[La(OH)$_2$(H$_2$O)$_6$]⁺(aq) (square antiprismatic, singlet) was studied in ωB97M-V/SMD//B3LYP-D4 with 12 explicit outer waters, where its average net IAO charge on all outer waters combined equals -0.01 e.
aqueous Cl⁻ (singlet) was studied in ωB97M-V/SMD//B3LYP-D4 with 12 explicit outer waters, where its average net IAO charge on all outer waters combined equals -0.26 e.